Computed values

r2SCAN with half a core hole gives an O atom (neighbours Zn at 2.05 Å (which has 6 O), In at 2.11 Å (5 O), In at 2.15 Å (5 O), In at 2.25 Å (6 O)) in amorphous In-Ga-Zn oxide (In:Ga:Zn = 4:1:1) (defect-free, quenched sample 1, 1 eV broadening, energy scale calibrated to ZnO's measured peak) (remark: such values missed their lab check; a learned potential made the glass) an O K-edge absorption onset at a cross section of 0.25 Mb of 531.78 eV, a centroid energy of the O K-edge absorption spectrum between 528 and 548 eV of 538.57 eV, an O K-edge XAS peak position (1st of 3 peaks) of 534.0 eV, an O K-edge absorption peak energy (2nd of 3 peaks) of 536.8 eV and a hν at O K-edge XAS peak 3 of 3 of 538.6 eV.
RPBE//rev-vdW-DF2 gives CH₃CH₂CH₂* dissociation to CH₃CHCH₂* + H* at the (101̄1) surface of ruthenium an Ea from the adsorbed reactant of 0.23 eV.
RPBE ΔSCF on r2SCAN+rVV10 geometries gives a C atom (bonded to 3 H and Si; C-Si 1.86 Å; one of 5 alike) of intact adsorbed SiMe3(NHSiMe3) on Ir(111), with a quarter layer of O in fcc hollows (2×2) (coverage 0.98 per nm²) (remark: not checked against measurements) a core-level C 1s binding-energy shift (relative to C bonded to 3 H and Si in gaseous SiMe3(NHSiMe3), after adding the adsorbate-free surface's work function) of -0.51 eV.
B2GP-PLYP-D3(BJ)//ωB97X-D3(BJ) gives the gas-phase dissociative ionization e⁻ + RhCp(C2Me2) → RhCp + MeC≡CMe⁺ + 2 e⁻ (C2Me2: 2-butyne) (remark: not checked against measurements) a thermochemical onset at 0 K of 12.33 eV.